Calculated properties

At the DD-PBE0 level, interstitial H in amorphous SnO2 (mean over sites) (remark: a learned potential made the glass; not checked against measurements; some of its traps are shallow in r2SCAN, and may ionise in a larger cell) shows an energy of a hydroxyl with two nearby trapped electrons relative to the hydride in charge state -1 of -1.28 eV.